First-principles data

Task: estimate the r2SCAN meta-GGA result for K on Ga's site in zinc-blende GaAs [F-43m] (charge -2, K relaxed off the site).
Answer: interatomic distance between K and the closest of the arsenic atoms neighboring it or its unrelaxed position 2.90 angstrom and interatomic distance from K to each of its 2nd to 4th nearest As among the neighbours of K and of its original site 2.93 angstrom